{"compound": "rhombohedral Cd5Se3Te2", "space_group": "R3m, #160", "system": "uniaxially strained by -0.75% along [0001]", "method": "HSE06", "remark": "without LO-TO splitting", "top zone-centre optical mode [cm⁻¹]": 195}
{"compound": "trigonal AlYO3", "space_group": "P3m1, #156", "system": "biaxially strained by -3% in the (0001) plane", "method": "DD-r2SCANH", "computed VBM–CBM gap [eV]": 6.0}